DFT results

3C-CSi, Ni$_{C}$, charge +2, Ni relaxed off the site, like an interstitial beside a vacancy, no free-carrier scattering, 1e20 defects/cm³
functional: PBEsol (partly with r2SCAN force constants) + T-matrix and Boltzmann transport
remark: the same calculation in r2SCAN missed its lab check on dopants that give free carriers; the defect's scattering is probably a little low; may not be converged in the phonon mesh; from a small supercell, whose images affect the defect strongly
κ$_L$ at 200 K: 212 W/m·K
κ$_L$ at 400 K: 127 W/m·K
κ$_L$ at 600 K: 94.3 W/m·K